formula, space group, functional, CIELAB lightness L*, CIELAB red-green coordinate a*, CIELAB b*, C*
AuPt₂, P3̄m1, DFT-r2SCAN, 87, 1, 4, 4
Fe₄HfSn, F4̄3m, DFT-r2SCAN, 81, 1, 6, 6
Cu₂GaY₂, Immm, DFT-r2SCAN, 82, -3, 16, 16
Au₂RhY₃Zn₃, P6̄2m, DFT-r2SCAN, 76, 9, -5, 10
Ba₃Nb₂S₇, I4/mmm, r2SCAN+rVV10, 59, -3, -11, 11
Y2ScZn3, P4/mmm, DFT-r2SCAN, 76, -1, 2, 2
Fe₂Hf₃Pd, P4/mmm, DFT-r2SCAN, 75, 0.00, 0.00, 1
V6RhSi, Pm-3, DFT-r2SCAN, 85, -1, 5, 5